- Sr,Ta co-doped antipolar orthorhombic Pbca Hf0.5Zr0.5O2 with 3.12% Sr and 6.25% Ta on the cation sites, fully relaxed Zr15Hf14Ta2SrO64 supercell, one special quasi-random structure: r2SCAN+rVV10 effective coordination number of Sr 6.9, mean bond length of Sr 2.387 Å, effective coordination number of O 3.4, mean bond length of O 2.134 Å